We ran a search for hops corrected in HSE06 (with a learned potential, which alone relaxed some or all structures) on thio-LISICON Li4GeS4 (ion: Li, by: vacancy, directions: 1) and found that its Li vacancy migration barrier along the lowest-energy path (HSE06) is 0.21 eV. We ran a search for hops corrected in HSE06 (with a learned potential, which alone relaxed some or all structures) on Li2CoO2 in Ibca, #73 (ion: Li, by: vacancy, directions: 1) and found that its Li vacancy migration barrier along the lowest-energy path (HSE06) is 0.41 eV.